Computed values

Calculations on the reaction SbF2Br(g) → SbF2(g) + Br(g) with CCSD(T)//ωB97X-D3(BJ) (remark: not checked against measurements) yield a bond dissociation energy at 0 K of 3.01 eV.

With PBE0-D3(BJ)//ωB97X-D3(BJ), we obtain for the loss of PF3 from Mo(PF3)5 to give Mo(PF3)4 in the gas phase (remark: not checked against measurements) a bond dissociation energy at 0 K of 1.75 eV.

With B2GP-PLYP-D3(BJ)//ωB97X-D3(BJ), we obtain for the reaction CoBr(CO)2(g) → Co(CO)2(g) + Br(g) (remark: not checked against measurements; the double hybrid and the other functionals disagree; spin-contaminated) a bond dissociation energy at 0 K of 2.47 eV.

With PBE0-D3(BJ)//ωB97X-D3(BJ), we obtain for the gas-phase dissociation HfMeCl3 → HfMeCl2 + Cl (remark: not checked against measurements) a bond dissociation energy at 0 K of 5.36 eV.

Calculations on the gas-phase dissociation [AlI3]2 → AlI3 + AlI3 with ωB97M-V//ωB97X-D3(BJ) (remark: not checked against measurements) yield a bond dissociation energy at 0 K of 1.12 eV.

With r2SCAN-D4//ωB97X-D3(BJ), we obtain for the gas-phase dissociation Mg(NH2)(OiPr) → Mg(NH2) + OiPr (remark: not checked against measurements) a bond dissociation energy at 0 K of 3.89 eV.

With B2GP-PLYP-D3(BJ)//ωB97X-D3(BJ), we obtain for the gas-phase dissociation Cu(acac)(NH3) → Cu(NH3) + acac (acac: acetylacetonato) (remark: not checked against measurements) a bond dissociation energy at 0 K of 4.24 eV.

With ωB97M-V//ωB97X-D3(BJ), we obtain for the reaction CoFCl(g) → CoCl(g) + F(g) (remark: not checked against measurements; unsure, as CCSD(T) disagrees) a bond dissociation energy at 0 K of 4.96 eV.